Calculated properties

r2SCAN+rVV10 predicts that PSe (100) (P21/c) (Se termination above 2 P, from the bulk band edges) has a conduction band minimum below the vacuum level of 3.62 eV. r2SCAN+rVV10 with HSE06 band edges predicts that Al_Mg in ordered Mg0.25Cd0.75Se (P-43m) (at the chemical potential limit most favorable to the defect) has a midgap formation energy of -0.60 eV. r2SCAN meta-GGA gives VFe4AlSi2 (10-11) (R-3m) (Al termination above Fe, from the bulk band edges) an E_vac − E_VBM of 3.91 eV. r2SCAN meta-GGA gives cubic perovskite strontium hafnate (210) (a half-occupied layer of SrO termination above HfO2, from the bulk band edges) an E_vac − E_VBM of 4.78 eV. r2SCAN meta-GGA gives the (001) surface of TaNb11 (Immm) (ending in 4 Nb over TaNb3) a direction-averaged surface stress (tensile positive) of 1.1 N/m. r2SCAN meta-GGA gives the (110) surface of W3P (I-42m) (ending in W over 2 W) an outward relaxation of surface W atoms relative to the slab center of -0.36 angstrom. r2SCAN meta-GGA predicts that ordered ZnSe0.75S0.25 (R3m) has a nearest-neighbour bond length d(Zn–S) of 2.33 angstrom and a nearest-neighbour bond length d(Zn–Se) of 2.44 angstrom. HSE06 hybrid DFT gives Sr2TmTaO6 (010) (P21/c) (O termination above O and SrO, from the bulk band edges) (remark: 4f levels left out) an E_vac − E_VBM of 7.26 eV. r2SCAN+rVV10 gives YTeI (Pmmn) a volume per atom of 38.1 Å3/atom. r2SCAN meta-GGA gives a dilute Mn dopant in tungsten (remark: it replaces W) a solution enthalpy referenced to the pure solute element of 0.58 eV, a dissolution enthalpy under solute-saturated conditions of 0.58 eV, a volume change of -2.2 Å³ per solute atom and a solute magnetic moment of 3.3 μB. r2SCAN meta-GGA predicts that Y5Ge6 (001) (Cmmm) (a half-occupied layer of Y2Ge4 termination above Y3Ge2) has a work function φ of 3.30 eV. DD-RSH-CAM predicts that Si_Ga in ZnGaON (Pca21) (remark: further charges may be stable) has a (+1/0) defect level above the top of the valence band of 3.39 eV and a (+1/0) defect level below the bottom of the conduction band of 0.03 eV. r2SCAN meta-GGA gives CaMo6S8 (11-20) (R-3) (S termination above S) a specific surface energy of 0.52 J/m². r2SCAN with HSE06 band edges predicts that Ba vacancy in Ba4Ga2O7 (P21/c) (site 4e at 0.25 0.55 0.79) has a free-to-bound emission linewidth at room temperature (electron capture in charge state -1) of 0.64 eV. r2SCAN+rVV10 with HSE06 band edges gives interstitial Ta in h-BN (P63/mmc) a FWHM at room temperature of the luminescence from hole capture by a centre of charge 0 of 0.54 eV. HSE06 hybrid DFT gives H_i in LiBaAs (P-6m2) a (+1/−1) defect level above the top of the valence band of 0.26 eV and a (+1/−1) defect level below the bottom of the conduction band of 0.97 eV.